Calculated properties

formula, system, method, remark, pre-reactive complex energy relative to the separated reactants (free molecule and empty glass) [eV]
reduced-density amorphous SiO2, "reaction Si-O + H2O → Si-OH + H-O of one molecule with one Si-O bond, at one 1.63 Å bond picked as typical, with the attacked Si bonded to 4 O, and the leaving O to 2 Si at an angle of 136° to the bond", PBE0-D3(BJ) on r2SCAN+rVV10 geometries, not checked against measurements; the glass is a bond-switching model, -0.05